DFT results

[GGA-PBE] Pd2Ge (space group P6_3/mmc, no. 194): cell length a = 4.319 Å, c = 5.696 Å, calculated density = 10.30 g/cc, mean nearest-neighbour distance = 2.612 Å [measured: Pd2Ge (Fe2P type, P-62m): density = 10.69 g/cm³ (X-ray density)]
[PET-OMAD-S (machine-learned potential)] P2TeO8 (space group Pnnm), +1.5% biaxial strain in the (001) plane: strain energy per atom = 1.235 meV/atom, direction-averaged in-plane stress σ_ip (positive for tension) = 0.986 GPa